Simulation summary

Task: estimate the vdW-DF-cx result for galena (PbS) (space group Fm-3m).
Answer: cell parameter a 5.916 Å
Measurements on it find a = 5.936 Å (cubic, 299 K).

Task: estimate the GGA-PBEsol result for BiMg2VO6 (space group Pnma, #62).
Answer: cell parameter a 12.177 Å, unit-cell parameter b 5.451 Å and lattice parameter c 7.926 Å